First-principles data

SiO2 (amorphous, Si-CH3 coverage 4.1 nm⁻²), O atom (in a molecule with no bond to the surface; bonded to S; one of 2 alike) of intact adsorbed MeSO3H, adsorbate coverage of 0.69 per nm² by PBEsol ΔSCF on r2SCAN+rVV10 geometries (remark: its lab check passed, but had no case like this; one small patch, and a learned potential made the glass) => O 1s core-level binding energy (CLBE, from the surface's pre-adsorption vacuum level, aligned to one measured peak) 536.81 eV, ΔBE(O 1s) vs. the substrate peak -0.50 eV
bare (-111) surface of monoclinic ZrO2, surface O atom (bonded to 3 Zr, and to Hf of the adsorbate; 0.3 Å below the adsorbate-free surface's top heavy atom) beside intact adsorbed HfCp(NMe2)3, adsorbate coverage of 0.75 per nm² by HSE06 ΔSCF on r2SCAN+rVV10 geometries (remark: its lab check passed, but had no case like this) => O 1s core-level binding energy (CLBE, from the surface's pre-adsorption vacuum level, aligned to one measured peak) 534.95 eV, ΔBE(O 1s) vs. the substrate peak -0.23 eV
clean α-Al2O3(0001), surface O atom (bonded to 5 Al; 2.2 Å below the adsorbate-free surface's top heavy atom; one of 2 alike) beside intact adsorbed MgCp2, adsorbate coverage of 0.73 per nm² by r2SCAN ΔSCF on r2SCAN+rVV10 geometries (remark: its lab check passed, but had no case like this; partly dissociated, with a bond stretched by over 18%) => O 1s core-level binding energy (CLBE, from the surface's pre-adsorption vacuum level, aligned to one measured peak) 535.68 eV, ΔBE(O 1s) vs. the substrate peak 0.34 eV, ΔBE_initial(O 1s) vs. substrate peak 0.39 eV, final-state contribution to the O 1s core-level shift relative to the substrate peak -0.05 eV
bare Ru(0001) surface, O atom (bonded to H and S) of intact adsorbed MeSO3H, adsorbate coverage of 0.99 per nm² by r2SCAN ΔSCF on r2SCAN+rVV10 geometries (remark: its lab check passed, but had no case like this; at best metastable, as a reacted form is lower) => O 1s binding energy (referenced to the Fermi level, calibrated to one measured line) 533.63 eV
(-111)-oriented monoclinic HfO2 after surface hydroxylation (2.3 × 10¹⁴ terminal and 2.3 × 10¹⁴ bridging OH groups/cm²), O atom (bonded to 2 H, and to Hf of the surface; donating an H bond to O) of intact adsorbed H2O, adsorbate coverage of 0.76 per nm² by HSE06 ΔSCF on r2SCAN+rVV10 geometries (remark: its lab check passed, but had no case like this) => O 1s core-level binding energy (CLBE, from the surface's pre-adsorption vacuum level, aligned to one measured peak) 538.47 eV, ΔBE(O 1s) vs. the substrate peak 3.27 eV
amorphous InGaZnO4 with 6.9 OH per nm², surface O atom (bonded to Zn and Ga, and to Mo of the adsorbate; 0.6 Å below the adsorbate-free surface's top heavy atom) beside reacted MoO2Cl2 (split into ClMoO2 (on O) and Cl (on Ga)), coverage 0.86 per nm² by r2SCAN ΔSCF on r2SCAN+rVV10 geometries (remark: its lab check passed, but had no case like this; one small patch, and a learned potential made the glass; the surface is metastable, as it has a lower form; other products may be lower) => O 1s core-level binding energy (CLBE, from the surface's pre-adsorption vacuum level, aligned to one measured peak) 536.32 eV, ΔBE(O 1s) vs. the substrate peak 1.77 eV, ΔBE_initial(O 1s) vs. substrate peak 1.60 eV, final-state contribution to the O 1s core-level shift relative to the substrate peak 0.17 eV
hydrogen-passivated Si(111) surface with one H per outermost Si atom, O atom (in C5H9O2; bonded to C, and to Si of the surface; accepting an H bond from O) of reacted acetylacetone (enol) (turned into C5H9O2 (with H from the slab, on Si)), adsorbate coverage of 0.87 per nm² by PBEsol ΔSCF on r2SCAN+rVV10 geometries (remark: other products may be lower) => O 1s core-level binding energy (CLBE, from the surface's pre-adsorption vacuum level, aligned to one measured peak) 536.46 eV